Calculated properties

Sc3MgPd4 in R-3m | DFT-r2SCAN | principal EFG component V_zz at the Mg site 0.00 ×10²¹ V/m²
CdHfSiO5 in C2/c | DFT-r2SCAN | principal EFG component V_zz at the Si site 1.04 ×10²¹ V/m² | Si quadrupolar asymmetry parameter η_Q 0.86
Mg6Ga5N in R-3c | DFT-r2SCAN | principal EFG component V_zz at the Mg site -1.31 ×10²¹ V/m² | Mg quadrupolar asymmetry parameter η_Q 0.32 | absolute value of the nuclear quadrupole coupling constant of magnesium 6.30 MHz | highest Mg NQR frequency 1.85 MHz | principal EFG component V_zz at the N site 0.28 ×10²¹ V/m² | N quadrupolar asymmetry parameter η_Q 0.00
Rh4GaSb in Cmcm | DFT-r2SCAN | principal EFG component V_zz at the Ga site -1.87 ×10²¹ V/m² | Ga quadrupolar asymmetry parameter η_Q 0.88 | absolute value of the nuclear quadrupole coupling constant of gallium 7.72 MHz | highest Ga NQR frequency 4.33 MHz | principal EFG component V_zz at the Sb site 19.5 ×10²¹ V/m² | Sb quadrupolar asymmetry parameter η_Q 0.27
SrScZn17 in R3m | DFT-r2SCAN | principal EFG component V_zz at the Sr site -0.06 ×10²¹ V/m² | Sr quadrupolar asymmetry parameter η_Q 0.00 | absolute value of the nuclear quadrupole coupling constant of strontium 0.435 MHz | highest Sr NQR frequency 0.073 MHz | principal EFG component V_zz at the Sc site -0.41 ×10²¹ V/m² | Sc quadrupolar asymmetry parameter η_Q 0.00
YRh4In3 in R-3m | DFT-r2SCAN | principal EFG component V_zz at the Y site -0.15 ×10²¹ V/m² | Y quadrupolar asymmetry parameter η_Q 0.00
Cs2Hg2SnBr4 in I4/mmm | r2SCAN+rVV10 | principal EFG component V_zz at the Br site 14.5 ×10²¹ V/m² | Br quadrupolar asymmetry parameter η_Q 0.11 | absolute value of the nuclear quadrupole coupling constant of bromine 109 MHz | highest Br NQR frequency 54.4 MHz
Ba2CrUS6 in C2/m | DFT-r2SCAN | principal EFG component V_zz at the Ba site -2.67 ×10²¹ V/m² | Ba quadrupolar asymmetry parameter η_Q 0.71 | absolute value of the nuclear quadrupole coupling constant of barium 15.3 MHz | highest Ba NQR frequency 8.25 MHz | principal EFG component V_zz at the Cr site -0.167 ×10²¹ V/m² | Cr quadrupolar asymmetry parameter η_Q 0.21
LiFe(SeO4)Cl in P2_1/m | r2SCAN+U | principal EFG component V_zz at the Se site 2.16 ×10²¹ V/m² | Se quadrupolar asymmetry parameter η_Q 0.57 | principal EFG component V_zz at the Cl site 9.67 ×10²¹ V/m² | Cl quadrupolar asymmetry parameter η_Q 0.08 | absolute value of the nuclear quadrupole coupling constant of chlorine 19.1 MHz | highest Cl NQR frequency 9.56 MHz
Mg(IO3)2·4H2O in P2_1/c | r2SCAN+rVV10 | principal EFG component V_zz at the Mg site -1.25 ×10²¹ V/m² | Mg quadrupolar asymmetry parameter η_Q 0.63 | absolute value of the nuclear quadrupole coupling constant of magnesium 6.02 MHz | highest Mg NQR frequency 1.69 MHz | principal EFG component V_zz at the I site -55.2 ×10²¹ V/m² | I quadrupolar asymmetry parameter η_Q 0.12
SrCa2I6 in C2/m | r2SCAN+rVV10 | principal EFG component V_zz at the Sr site 1.23 ×10²¹ V/m² | Sr quadrupolar asymmetry parameter η_Q 0.93 | absolute value of the nuclear quadrupole coupling constant of strontium 9.04 MHz | highest Sr NQR frequency 1.40 MHz | principal EFG component V_zz at the Ca site 0.32 ×10²¹ V/m² | Ca quadrupolar asymmetry parameter η_Q 0.02
CrS6F2 in C2/m | r2SCAN+rVV10 | principal EFG component V_zz at the Cr site 8.72 ×10²¹ V/m² | Cr quadrupolar asymmetry parameter η_Q 0.81 | absolute value of the nuclear quadrupole coupling constant of chromium 31.6 MHz | highest Cr NQR frequency 17.5 MHz | principal EFG component V_zz at the F site 9.23 ×10²¹ V/m² | F quadrupolar asymmetry parameter η_Q 0.27
Fr2PdH4 in P4_2/mnm | r2SCAN+rVV10 | principal EFG component V_zz at the Fr site 10.4 ×10²¹ V/m² | Fr quadrupolar asymmetry parameter η_Q 0.00
YHfAg4 in P4/mmm | DFT-r2SCAN | principal EFG component V_zz at the Y site 0.95 ×10²¹ V/m² | Y quadrupolar asymmetry parameter η_Q 0.00 | principal EFG component V_zz at the Hf site 6.16 ×10²¹ V/m² | Hf quadrupolar asymmetry parameter η_Q 0.00 | absolute value of the nuclear quadrupole coupling constant of hafnium 502 MHz | highest Hf NQR frequency 108 MHz
RbK2Cu2F7 in I4/mmm | r2SCAN+U | principal EFG component V_zz at the Rb site 0.085 ×10²¹ V/m² | Rb quadrupolar asymmetry parameter η_Q 0.00 | absolute value of the nuclear quadrupole coupling constant of rubidium 0.274 MHz | highest Rb NQR frequency 0.137 MHz | principal EFG component V_zz at the K site -0.97 ×10²¹ V/m² | K quadrupolar asymmetry parameter η_Q 0.00
RbSnP in P6_3mc | r2SCAN+rVV10 | principal EFG component V_zz at the Rb site -5.20 ×10²¹ V/m² | Rb quadrupolar asymmetry parameter η_Q 0.00 | absolute value of the nuclear quadrupole coupling constant of rubidium 16.8 MHz | highest Rb NQR frequency 8.40 MHz | principal EFG component V_zz at the Sn site -17.5 ×10²¹ V/m² | Sn quadrupolar asymmetry parameter η_Q 0.00
LiTlHgF6 in P-31c | DFT-r2SCAN | principal EFG component V_zz at the F site 9.97 ×10²¹ V/m² | F quadrupolar asymmetry parameter η_Q 0.73
Pd3Au2Bi in P-3m1 | DFT-r2SCAN | principal EFG component V_zz at the Bi site 2.46 ×10²¹ V/m² | Bi quadrupolar asymmetry parameter η_Q 0.00 | absolute value of the nuclear quadrupole coupling constant of bismuth 25.1 MHz | highest Bi NQR frequency 4.19 MHz
KTlAgCl6 in C2 | r2SCAN+rVV10 | principal EFG component V_zz at the K site -0.55 ×10²¹ V/m² | K quadrupolar asymmetry parameter η_Q 0.34 | absolute value of the nuclear quadrupole coupling constant of potassium 0.802 MHz | highest K NQR frequency 0.408 MHz | principal EFG component V_zz at the Tl site 14.2 ×10²¹ V/m² | Tl quadrupolar asymmetry parameter η_Q 0.84
FeIrCl6 in P-31c | r2SCAN+U+rVV10 | principal EFG component V_zz at the Fe site 0.52 ×10²¹ V/m² | Fe quadrupolar asymmetry parameter η_Q 0.00 | principal EFG component V_zz at the Cl site -16.2 ×10²¹ V/m² | Cl quadrupolar asymmetry parameter η_Q 0.90 | absolute value of the nuclear quadrupole coupling constant of chlorine 31.9 MHz | highest Cl NQR frequency 18.0 MHz
V12WGe3 in Pmmm | DFT-r2SCAN | principal EFG component V_zz at the W site -7.18 ×10²¹ V/m² | W quadrupolar asymmetry parameter η_Q 0.43
Sc3Zn2Al in P4/mmm | DFT-r2SCAN | principal EFG component V_zz at the Zn site 0.60 ×10²¹ V/m² | Zn quadrupolar asymmetry parameter η_Q 0.00 | absolute value of the nuclear quadrupole coupling constant of zinc 1.77 MHz | highest Zn NQR frequency 0.530 MHz | principal EFG component V_zz at the Al site -0.79 ×10²¹ V/m² | Al quadrupolar asymmetry parameter η_Q 0.00
CoSnAs in P2_1/c | DFT-r2SCAN | principal EFG component V_zz at the As site -13.8 ×10²¹ V/m² | As quadrupolar asymmetry parameter η_Q 0.40 | absolute value of the nuclear quadrupole coupling constant of arsenic 104 MHz | highest As NQR frequency 53.1 MHz
Ba2Cu2Al3 in C2/m | DFT-r2SCAN | principal EFG component V_zz at the Ba site -22.7 ×10²¹ V/m² | Ba quadrupolar asymmetry parameter η_Q 0.77 | absolute value of the nuclear quadrupole coupling constant of barium 129 MHz | highest Ba NQR frequency 70.8 MHz | principal EFG component V_zz at the Cu site 2.32 ×10²¹ V/m² | Cu quadrupolar asymmetry parameter η_Q 0.19
Na3Y3TeS8 in R-3m | DFT-r2SCAN | principal EFG component V_zz at the Na site -0.189 ×10²¹ V/m² | Na quadrupolar asymmetry parameter η_Q 0.06 | absolute value of the nuclear quadrupole coupling constant of sodium 0.476 MHz | highest Na NQR frequency 0.238 MHz | principal EFG component V_zz at the Y site 2.66 ×10²¹ V/m² | Y quadrupolar asymmetry parameter η_Q 0.13
Ti4NbPt5 in P4/mmm | DFT-r2SCAN | principal EFG component V_zz at the Nb site 1.10 ×10²¹ V/m² | Nb quadrupolar asymmetry parameter η_Q 0.00 | absolute value of the nuclear quadrupole coupling constant of niobium 8.50 MHz | highest Nb NQR frequency 1.42 MHz
KLiRuBr6 in P312 | r2SCAN+rVV10 | principal EFG component V_zz at the K site -0.96 ×10²¹ V/m² | K quadrupolar asymmetry parameter η_Q 0.16 | absolute value of the nuclear quadrupole coupling constant of potassium 1.39 MHz | highest K NQR frequency 0.699 MHz | principal EFG component V_zz at the Li site 0.02 ×10²¹ V/m² | Li quadrupolar asymmetry parameter η_Q 0.30
Ti3CrC2As2 in P3m1 | DFT-r2SCAN | principal EFG component V_zz at the Cr site 1.06 ×10²¹ V/m² | Cr quadrupolar asymmetry parameter η_Q 0.93 | absolute value of the nuclear quadrupole coupling constant of chromium 3.86 MHz | highest Cr NQR frequency 2.19 MHz
Zr2PdCu in P4/mmm | DFT-r2SCAN | principal EFG component V_zz at the Zr site -1.66 ×10²¹ V/m² | Zr quadrupolar asymmetry parameter η_Q 0.84 | absolute value of the nuclear quadrupole coupling constant of zirconium 7.06 MHz | highest Zr NQR frequency 1.92 MHz | principal EFG component V_zz at the Pd site 5.00 ×10²¹ V/m² | Pd quadrupolar asymmetry parameter η_Q 0.00
CaLaON in Pbcm | DFT-r2SCAN | principal EFG component V_zz at the N site -2.04 ×10²¹ V/m² | N quadrupolar asymmetry parameter η_Q 0.33 | absolute value of the nuclear quadrupole coupling constant of nitrogen 1.01 MHz | highest N NQR frequency 0.837 MHz
C12H15N2O4Re in P-1 | r2SCAN+rVV10 | principal EFG component V_zz at the Re site 2.09 ×10²¹ V/m² | Re quadrupolar asymmetry parameter η_Q 0.77 | absolute value of the nuclear quadrupole coupling constant of rhenium 97.8 MHz | highest Re NQR frequency 26.9 MHz
LaZn2Sb2 in Cmcm | DFT-r2SCAN | principal EFG component V_zz at the La site 4.79 ×10²¹ V/m² | La quadrupolar asymmetry parameter η_Q 0.01 | absolute value of the nuclear quadrupole coupling constant of lanthanum 23.8 MHz | highest La NQR frequency 5.11 MHz